First-principles data

ωB97M-V//ωB97X-D3(BJ) gives gaseous RuBr2(CO)4 (name: dibromotetracarbonylruthenium) a √⟨r²⟩ for the orbital holding the added electron in the fragmented anion of 1.9 Å.